First-principles data

crystal	symmetry	system	functional	remark	result
titanium disilicide	#63	Co_Ti	PBEsol on r2SCAN geometries	not checked against measurements	dissolution energy of Co with elemental bulk Co and Ti as reference states 2.37 eV
AlMo₃	#223	Re_Al, chemical potentials bounded by the elemental phases or spontaneous vacancy formation, competing compounds not considered	RPBE on r2SCAN geometries	not checked against measurements	solution energy of Re under Mo-rich conditions, relative to bulk Re 0.56 eV; solution energy of Re under Al-rich conditions, relative to bulk Re 1.48 eV
interstitial Mo in amorphous SrTiO₃	-	q = +4, midgap Fermi level, mean over the most stable site in each supercell	HSE06 on r2SCAN geometries	not checked against measurements; a learned potential made the glass	solution energy relative to an isolated Mo atom -6.54 eV
interstitial Zr in amorphous Cu₅₀Ta₅₀	-	geometry-optimized from the largest cavities, site average	RPBE on r2SCAN geometries	not checked against measurements; a learned potential made the glass	heat of solution relative to bulk Zr 0.50 eV
Al₃Ni₂	#164	In_Ni, chemical potentials bounded by the elemental phases or spontaneous vacancy formation, competing compounds not considered	PBEsol on r2SCAN geometries	not checked against measurements	solution energy of In under Ni-rich conditions, relative to bulk In 2.84 eV; solution energy of In under Al-rich conditions, relative to bulk In 1.29 eV
tungsten disilicide	#139	vanadium-for-tungsten substitution	RPBE on r2SCAN geometries	not checked against measurements; may not be converged with the cell's size	dissolution energy of V with elemental bulk V and W as reference states -0.47 eV
dinickel silicide	#62	Irᵢ	optB86b-vdW on r2SCAN geometries	not checked against measurements; the whole cell distorts, so it may depend on the cell's size; it pushes an atom of Ni off its site	heat of solution of Ir from bulk iridium 2.89 eV
an extra Co atom in amorphous SrTiO3	-	charge +2, Fermi level at mid-gap, mean over cells' lowest sites	DD-PBE0 on r2SCAN geometries	not checked against measurements; a learned potential made the glass	solution energy relative to an isolated Co atom -4.47 eV
trimolybdenum silicide	#223	Os_Mo, chemical potentials bounded by the elemental phases or spontaneous vacancy formation, competing compounds not considered	RPBE on r2SCAN geometries	not checked against measurements	solution energy of Os under Mo-rich conditions, relative to bulk Os 0.86 eV; solution energy of Os under Si-rich conditions, relative to bulk Os 0.45 eV
molybdenum disilicide	#139	V_Mo–P complex, 7 Si and 1 Mo around P, counting Mo vacancy formation relative to pure Mo, P supplied by PH₃ with loss of H₂	DFT (r2SCAN)	not checked against measurements; vacancy energies converge slowly with the cell's size in this crystal	solution energy without ZPE correction 5.91 eV; E_sol (with ZPE) 5.72 eV
TiSi	Pnma	Os on Ti's site, rich limits set by the pure elements or spontaneous vacancies, ignoring other compounds	RPBE on r2SCAN geometries	not checked against measurements	solution energy of Os under Ti-rich conditions, relative to bulk Os 2.04 eV; solution energy of Os under Si-rich conditions, relative to bulk Os 0.56 eV
AlSc	#221	Ni_Al	optB86b-vdW on r2SCAN geometries	not checked against measurements	dissolution energy of Ni with elemental bulk Ni and Al as reference states 0.24 eV
added W atom in a-SiCN:H (H content 21 at.%)	-	q = +2, midgap Fermi level, mean over the most stable site in each supercell	r2SCAN+rVV10 on r2SCAN geometries	not checked against measurements; the glass is a bond-switching model; the guest binds to a flaw of the glass in some cells; the glass settled further in some cells	heat of solution relative to bulk W 3.08 eV; solution energy relative to an isolated W atom -5.27 eV
niobium disilicide	#180	Mg_Nb, chemical potentials bounded by the elemental phases or spontaneous vacancy formation, competing compounds not considered	DFT (r2SCAN)	not checked against measurements	solution energy of Mg under Nb-rich conditions, relative to bulk Mg 3.01 eV; solution energy of Mg under Si-rich conditions, relative to bulk Mg 1.40 eV
MoP	P-6m2	interstitial Be	RPBE on r2SCAN geometries	not checked against measurements	heat of solution of Be from bulk beryllium 1.23 eV
niobium carbide	#225	Y_Nb	PBEsol on r2SCAN geometries	not checked against measurements; the ideal crystal is unstable in this method	dissolution energy of Y with elemental bulk Y and Nb as reference states 0.86 eV
added rhodium atom in densified amorphous SiO₂	-	q = +1, midgap Fermi level, mean over the most stable site in each supercell	DFT (r2SCAN)	not checked against measurements; the glass is a bond-switching model	heat of solution relative to bulk Rh 3.40 eV; solution energy relative to an isolated Rh atom -2.00 eV
pentatitanium trisilicide	#193	Ca_Si, chemical potentials bounded by the elemental phases or spontaneous vacancy formation, competing compounds not considered	optB86b-vdW on r2SCAN geometries	not checked against measurements	solution energy of Ca under Ti-rich conditions, relative to bulk Ca 3.72 eV; solution energy of Ca under Si-rich conditions, relative to bulk Ca 5.79 eV
ditungsten carbide	#162	Ge_C, lowest-energy inequivalent site	optB86b-vdW on r2SCAN geometries	not checked against measurements	solution energy of Ge relative to bulk Ge and diamond 4.65 eV
iridium monosilicide	#62	Sbᵢ	DFT (r2SCAN)	not checked against measurements; it pushes an atom of Si off its site	heat of solution of Sb from bulk antimony 2.90 eV
zirconium diboride	#191	Sb_B	RPBE on r2SCAN geometries	not checked against measurements; may not be converged with the cell's size	dissolution energy of Sb with elemental bulk Sb and B as reference states 7.47 eV
tantalum nitride	#187	Sb_N	optB86b-vdW on r2SCAN geometries	not checked against measurements	solution energy of Sb relative to bulk Sb and N₂ 11.03 eV
Ti₂CN	#141	V_Ti–Cl complex, Cl next to 5 Ti and 4 C and 5 N, host C displaced off the lattice sites, including the vacancy's formation, Cl taken from HCl with release of H2, removed Ti referred to the pure element	r2SCAN+rVV10 on rescaled r2SCAN geometries	not checked against measurements	solution energy without ZPE correction 7.53 eV; impurity solution energy after r2SCAN zero-point correction 7.54 eV
Al₃Ru₂	#139	Li_Al, lowest-energy inequivalent site	RPBE on r2SCAN geometries	not checked against measurements	dissolution energy of Li with elemental bulk Li and Al as reference states 1.42 eV